First-principles data

Within r²SCAN+U, Sr2NiF7 in C2/m is found to have a magnetic moment of 0.0 μB/atom.